First-principles data

AlB2-type YbSi2 (11-20)/InSe (0001) (P63/mmc) junction by r²SCAN+rVV10 -> shortest nearest-neighbour distance across the interface 3.07 Å, interface dipole potential -0.293 eV
R-3m PdCoO2(0001) on R-3c TeO3(0001) by r²SCAN+rVV10 -> shortest nearest-neighbour distance across the interface 1.95 Å
orthorhombic Y4C5 (010)/antifluorite Na2O (110) junction by r²SCAN+rVV10 -> shortest nearest-neighbour distance across the interface 2.03 Å, interface dipole potential 1.64 eV
cubic ZrN (100)/cubic GaN (100) junction by r²SCAN+rVV10 -> shortest nearest-neighbour distance across the interface 2.23 Å, interface dipole potential -5.18 eV
D019 Ti3Al (10-10)/rhombohedral KYS2 (10-14) junction by r²SCAN+rVV10 -> shortest nearest-neighbour distance across the interface 2.42 Å, interface dipole potential 0.918 eV
rutile-type IrO2 (100)/tetragonal ZnF2 (100) junction, fit 4 by r²SCAN+rVV10 -> shortest nearest-neighbour distance across the interface 1.94 Å, interface dipole potential -0.237 eV
trigonal Ti2O (0001)/cubic MgS (100) junction by r²SCAN+rVV10 -> shortest nearest-neighbour distance across the interface 2.61 Å, interface dipole potential 2.51 eV
bct In (101)/tetragonal BaMoO4 (001) junction by r²SCAN+rVV10 -> shortest nearest-neighbour distance across the interface 2.57 Å, interface dipole potential 0.607 eV
C49 HfGe2 (001)/β-BaO2H2 (10-1) junction by r²SCAN+rVV10 -> shortest nearest-neighbour distance across the interface 2.04 Å, interface dipole potential 2.04 eV
cubic ScSb (100)/cubic SrS (100) junction, fit 2 by r²SCAN+rVV10 -> shortest nearest-neighbour distance across the interface 2.65 Å, interface dipole potential 0.849 eV
cubic Fe (100)/cubic GaAs (100) junction, fit 2 by r²SCAN+rVV10 -> shortest nearest-neighbour distance across the interface 2.34 Å, interface dipole potential -1.54 eV
cubic ZnS (100)/pyrochlore La2Sn2O7 (100) junction by r²SCAN+rVV10 -> shortest nearest-neighbour distance across the interface 1.97 Å
cubic Fe (110)/α-Li2O (111) junction by r²SCAN+rVV10 -> shortest nearest-neighbour distance across the interface 2.65 Å, interface dipole potential 2.14 eV
hexagonal NbN (10-10)/monoclinic Ga2O3 (100) junction by r²SCAN+rVV10 -> shortest nearest-neighbour distance across the interface 1.96 Å, interface dipole potential 0.492 eV
hexagonal Ti (10-11)/triclinic Te3SeO8 (001) junction by r²SCAN+rVV10 -> shortest nearest-neighbour distance across the interface 1.85 Å, interface dipole potential 0.203 eV
trigonal AlPO4 (10-10)/trigonal GeO2 (10-10) junction by r²SCAN+rVV10 -> shortest nearest-neighbour distance across the interface 1.69 Å